HSE06 hybrid DFT gives Y3CuSe6 in P-1 (+3% uniaxial strain along [001], other dimensions held) (remark: doubtful) a theoretical min. direct gap of 0.470 eV. HSEsol gives body-centered cubic Ar a theoretical min. direct gap of 10.16 eV. As measured, Ar (fcc, Fm-3m) has a band gap of 14.2 eV.